| crystal | case | functional | remark | result |
|---|---|---|---|---|
| amorphous Al2O3 with 7.2 OH per 100 Å² of surface | reaction MoF6 → MoF5* + F* at a full inhibitor layer of ethanol (bound by EtOH + OH* → C2H5O* + H2O; 5.4 per nm²), 1.11 nm² of surface per supercell | rev-vdW-DF2//r2SCAN+rVV10 | not checked against measurements; one patch of a glass that a learned potential made; the slab has a lower form | transition-state energy relative to the separated reactants 0.58 eV; energy barrier with respect to the adsorbed state 0.90 eV; shift of the transition-state energy by the inhibitor, inhibited less uninhibited surface, each at its best site 2.01 eV; reaction energy to the adsorbed products, relative to the separated reactants 0.20 eV |
| amorphous Si3N4 with 4.3 NH2 and 4.3 NH per 100 Å² of surface | reaction [C4H7O2]* + Ru(EtCp)2 → EtCp* + [C4H7O2]Ru(EtCp) (Ru(EtCp)2 = bis(ethylcyclopentadienyl)ruthenium) at a full inhibitor layer of butanoic acid (bound by nPrCOOH + NH2* → C4H7O2* + NH3; 4.3 per nm²), less one molecule per cell,, 1.16 nm² of surface per supercell | r2SCAN+rVV10 | not checked against measurements; from a constrained structure, not a true saddle; its edge-sharing tetrahedra may be unusually reactive; one patch of a glass that a learned potential made; the slab has a lower form | transition-state energy relative to the separated reactants 4.58 eV; energy barrier with respect to the adsorbed state 5.37 eV |
| amorphous SiO2 with 4.1 OH per 100 Å² of surface | reaction Ru(tmm)(CO)3 → Ru(tmm)(CO)2* + CO (Ru(tmm)(CO)3 = tricarbonyl(trimethylenemethane)ruthenium) at a full inhibitor layer of butanoic acid (bound by nPrCOOH + OH* → C4H7O2* + H2O; 3.4 per nm²), 1.45 nm² of surface per supercell | ωB97M-V//r2SCAN+rVV10 | not checked against measurements; an unconfirmed saddle; one patch of a glass that a learned potential made; the slab has a lower form | transition-state energy relative to the separated reactants 0.95 eV; energy barrier with respect to the adsorbed state 1.71 eV; shift of the transition-state energy by the inhibitor, inhibited less uninhibited surface, each at its best site 0.11 eV |
| clean (0001) facet of Ru | reaction Ru(EtCp)2 → C14H17Ru* + H* (by C-H scission; Ru(EtCp)2 = bis(ethylcyclopentadienyl)ruthenium) at a full inhibitor layer of pentanenitrile (bound by BuCN → C5H8N* + ½ H2; 2.5 per nm²), 1.57 nm² of surface per supercell | r2SCAN+rVV10 | not checked against measurements; an unconfirmed saddle | transition-state energy relative to the separated reactants 0.05 eV; energy barrier with respect to the adsorbed state 1.00 eV; shift of the transition-state energy by the inhibitor, inhibited less uninhibited surface, each at its best site 2.34 eV |